{"compound": "FeRu2", "space_group": "P21/m", "method": "PBEsol+DMFT", "largest lasting moment of a d shell in the paramagnet [μB]": 0.996, "largest instantaneous moment of a d shell [μB]": 2.097, "mass enhancement of the quasiparticles": 1.834}
{"compound": "CaNbO3", "space_group": "Pm-3m", "system": "on the lattice of CaVO3", "method": "PBEsol+DMFT", "largest lasting moment of a d shell in the paramagnet [μB]": 0.061, "largest instantaneous moment of a d shell [μB]": 1.508, "mass enhancement of the quasiparticles": 1.122}
{"compound": "Ca2RuAuO6", "space_group": "R3", "method": "PBEsol+DMFT", "largest lasting moment of a d shell in the paramagnet [μB]": 0.877, "largest instantaneous moment of a d shell [μB]": 1.818, "mass enhancement of the quasiparticles": 1.840}
{"compound": "FeRhPt", "space_group": "I4mm", "system": "+3.6% shear strain between [001] and [100]", "method": "PBEsol+DMFT", "remark": "not the ground state", "largest lasting moment of a d shell in the paramagnet [μB]": 2.243, "largest instantaneous moment of a d shell [μB]": 2.636}
{"compound": "Ni3Sb4", "space_group": "C2/m", "system": "at 7.5 GPa", "method": "PBEsol+DMFT", "largest lasting moment of a d shell in the paramagnet [μB]": 0.045, "largest instantaneous moment of a d shell [μB]": 0.947, "mass enhancement of the quasiparticles": 1.142}
{"compound": "Pb2SnNb3O9", "space_group": "Cmmm", "system": "+2.25% shear strain between [100] and [001]", "method": "PBEsol+DMFT", "largest lasting moment of a d shell in the paramagnet [μB]": 0.193, "largest instantaneous moment of a d shell [μB]": 1.486, "mass enhancement of the quasiparticles": 1.182}
{"compound": "ScMn2Al4", "space_group": "I4/mmm", "system": "on the lattice of ScMn2Ga4", "method": "PBEsol+DMFT", "largest lasting moment of a d shell in the paramagnet [μB]": 1.962, "largest instantaneous moment of a d shell [μB]": 2.673}
{"compound": "MnFe4", "space_group": "C2/m", "system": "+1.2% biaxial strain in the (001) plane", "method": "PBEsol+DMFT", "largest lasting moment of a d shell in the paramagnet [μB]": 1.930, "largest instantaneous moment of a d shell [μB]": 2.682}